| Crystal | System | Theory | Remark | Result |
|---|---|---|---|---|
| H/Si0.5Ge0.5(100)-(2×1) at a coverage of one H on each dimer atom | etch step (*Si)GeF3 + HF(g) → *SiH + GeF4(g) (HF breaking the last Ge-Si back bond; once the site has reacted with 2 HF), Ge site with initial Ge-F bond lengths of 1.73, 1.75 and 1.75 Å and Ge-Si of 2.39 Å, cleavage of the 2.39 Å bond, 1.22 nm² surface cell | HSE06-D3(BJ)//r²SCAN+rVV10 | not checked against measurements; may include the relief of strain in an etched pit; one random arrangement of the alloy | ΔE (separated reactants → separated products) 0.32 eV; reaction energy from separated reactants to adsorbed products -0.03 eV; desorption energy E_des of the volatile product 0.35 eV |
| CH3C(CH)NC(CH2)NC(CH2)CH3* dissociating to CH3C(CH)NC(CH2)NC(CH2)CH2* + H* on Al/Cu-terminated η2-CuAl(001) (b < c < a) | - | r²SCAN+rVV10//rev-vdW-DF2 | not checked against measurements | energy of reaction with all species adsorbed separately 0.61 eV |
| surface reaction CH3NC(CH3)NCH_ads → CH2NC(CH3)NCH_ads + H_ads on RuAl(110), Al/Ru termination | - | optB88-vdW//rev-vdW-DF2 | not checked against measurements | energy of reaction with all species adsorbed separately 0.08 eV |
| AlN (0001) surface, 2×2, Al adatoms, otherwise adsorbate-free | reaction GaCl3(g) → GaCl2* + Cl* (dissociative adsorption; GaCl2 goes to the Al rest atom and Cl to the Al adatom) at an adatom and the nearest rest atom (bare Al and bare Al), surface supercell of 1.00 nm² | HSE06-D3(BJ)//r²SCAN+rVV10 | not checked against measurements; other bonds change too | reaction energy relative to the separated reactants -4.46 eV |
| the reaction SiClI* → SiCl* + I* on Sc/Si-terminated ScSi(010) (axes c < a < b) | - | rev-vdW-DF2 | not checked against measurements; a bond is so stretched that an adsorbate may be little more than its pieces | energy of reaction with all species adsorbed separately -1.50 eV |
| cyclo[CH2CHCHCH2CHCHCHCH](ads) → cyclo[CCH2CHCHCHCHCH2CH](ads) + H(ads) over Al/Cu-terminated θ-CuAl2(101) | - | optB88-vdW//rev-vdW-DF2 | not checked against measurements; the surface itself rearranges | energy of reaction with all species adsorbed separately -0.03 eV |
| cyclo[CH(SiI)CHCHCHCH]* splitting into cyclo[CH(Si)CHCHCHCH]* and I* on Si-terminated HfSi(210) (lattice axes b < c < a) | - | optB88-vdW//rev-vdW-DF2 | not checked against measurements | energy of reaction with all species adsorbed separately 0.26 eV |
| Si2H6* dissociation to SiH3SiH2* + H* on Si/Mo(321) with 5.4 Si atoms/nm² | A = 1.11 nm² | r²SCAN+rVV10//rev-vdW-DF2 | not checked against measurements; an adsorbate has partly split; it may split as it lands; a bond is so stretched that an adsorbate may be little more than its pieces | energy of reaction with all species adsorbed separately -0.76 eV |